Computed values

With DFT-r2SCAN, we obtain for the sodium scandium plutonium sulfide Na₂ScPuS₄ in P2/m, monoclinic a nearest neighbours (Sc–S) of 2.62 Å, a nearest neighbours (Pu–S) of 2.77 Å and a nearest neighbours (Na–S) of 2.85 Å.

Calculations on the iron chromium sulfide Fe₃Cr₁₂S₂₀ in P1̄, triclinic with DFT-r2SCAN yield a nearest neighbours (Cr–S) of 2.34 Å and a nearest neighbours (Fe–S) of 2.43 Å.